DFT results

BaHfS3 (Pnma), (001) surface, 3.5 Å film by DFT-PBEsol → electron affinity (EA) 4.08 eV
AcZnAsO (1 0 0) (#129), slab thickness = 8.3 Å by rSCAN → electron affinity (EA) 2.40 eV
KRhSe₂ (10-10) (#164), slab thickness = 9.9 Å by DFT (LDA) → electron affinity (EA) 3.95 eV
CsScS₂ (11-20) (#194), slab thickness = 5.7 Å by r2SCAN+rVV10 → electron affinity (EA) 2.30 eV
Sc₂Te₃ (0 1 0) (#71), slab thickness = 17.3 Å by HISS → electron affinity (EA) 4.22 eV
CuInS2 (Pna21), (010) surface, 11.6 Å film by DFT (LDA) → electron affinity (EA) 4.50 eV; vs experiment: CuInS2 (chalcopyrite, I-42d): electron affinity = 4.04 eV
Cd₂HgO₃ (0 1 0) (#44), slab thickness = 10.8 Å by DFT (LDA) → electron affinity (EA) 5.85 eV
MnPt₂Se₆, phosphorus substitutional on selenium (next to 1 Mn and 2 Pt) in a sheet, 1-in-18 replacement by DFT-r2SCAN (remark: doubtful) → electron affinity (EA) 5.26 eV